First-principles data

DFT (r2SCAN) run on Ag7 F1 Se3 (Cm, monoclinic) finished: electric field gradient V_zz at F = 4.19 ×10²¹ V/m², F-site field-gradient asymmetry parameter = 0.56
DFT (r2SCAN) run on intermetallic Y2Co2Ga (Immm, orthorhombic) finished: electric field gradient V_zz at Y = 7.67 ×10²¹ V/m², Y-site field-gradient asymmetry parameter = 0.82, electric field gradient V_zz at Co = -3.57 ×10²¹ V/m², Co-site field-gradient asymmetry parameter = 0.34, magnitude of the Co quadrupole coupling constant = 36.3 MHz, highest Co NQR frequency = 7.69 MHz
r2SCAN+rVV10 run on lithium lead chloride Li2Pb5Cl12 (C2/m, monoclinic) finished: electric field gradient V_zz at Li = -0.039 ×10²¹ V/m², Li-site field-gradient asymmetry parameter = 0.95, magnitude of the Li quadrupole coupling constant = 0.038 MHz, highest Li NQR frequency = 0.021 MHz
DFT (r2SCAN) run on yttrium cobalt ruthenium phosphide YCoRuP2 (I-4m2, tetragonal) finished: electric field gradient V_zz at Ru = -0.82 ×10²¹ V/m², Ru-site field-gradient asymmetry parameter = 0.00, magnitude of the Ru quadrupole coupling constant = 9.09 MHz, highest Ru NQR frequency = 2.73 MHz, electric field gradient V_zz at P = 4.82 ×10²¹ V/m², P-site field-gradient asymmetry parameter = 0.26
r2SCAN+rVV10 run on K5PaTe5 (C2/m) finished: electric field gradient V_zz at Pa = 31.9 ×10²¹ V/m², Pa-site field-gradient asymmetry parameter = 0.20
r2SCAN+U run on CsPuF4 (Pnma) finished: electric field gradient V_zz at Cs = 8.21 ×10²¹ V/m², Cs-site field-gradient asymmetry parameter = 0.75, magnitude of the Cs quadrupole coupling constant = 0.681 MHz, highest Cs NQR frequency = 0.137 MHz
DFT (r2SCAN) run on manganese rhodium hydride MnRh3H4 (Pm-3m, cubic) finished: electric field gradient V_zz at Mn = 0.00 ×10²¹ V/m², electric field gradient V_zz at Rh = -4.26 ×10²¹ V/m², Rh-site field-gradient asymmetry parameter = 0.00
DFT (r2SCAN) run on calcium palladium oxide CaPd2O4 (I4_1/a, tetragonal) finished: electric field gradient V_zz at Ca = 1.29 ×10²¹ V/m², Ca-site field-gradient asymmetry parameter = 0.00, magnitude of the Ca quadrupole coupling constant = 1.27 MHz, highest Ca NQR frequency = 0.272 MHz, electric field gradient V_zz at O = 6.82 ×10²¹ V/m², O-site field-gradient asymmetry parameter = 0.82
DFT (r2SCAN) run on Cd5OS4 (I-4m2) finished: electric field gradient V_zz at O = -6.55 ×10²¹ V/m², O-site field-gradient asymmetry parameter = 0.00, magnitude of the O quadrupole coupling constant = 4.05 MHz, highest O NQR frequency = 1.22 MHz
r2SCAN+rVV10 run on C11H9Cl2NO2 (P-1, triclinic) finished: electric field gradient V_zz at N = -11.8 ×10²¹ V/m², N-site field-gradient asymmetry parameter = 0.76, magnitude of the N quadrupole coupling constant = 5.85 MHz, highest N NQR frequency = 5.51 MHz
DFT (r2SCAN) run on zirconium palladium silicide ZrPd2Si2 (Cmc2_1, orthorhombic) finished: electric field gradient V_zz at Zr = 1.66 ×10²¹ V/m², Zr-site field-gradient asymmetry parameter = 0.81, magnitude of the Zr quadrupole coupling constant = 7.05 MHz, highest Zr NQR frequency = 1.92 MHz
DFT (r2SCAN) run on cobalt indium boride Co3InB (Pm-3m, cubic) finished: electric field gradient V_zz at Co = -6.73 ×10²¹ V/m², Co-site field-gradient asymmetry parameter = 0.27, magnitude of the Co quadrupole coupling constant = 68.4 MHz, highest Co NQR frequency = 14.5 MHz, electric field gradient V_zz at In = 1.27 ×10²¹ V/m², In-site field-gradient asymmetry parameter = 0.00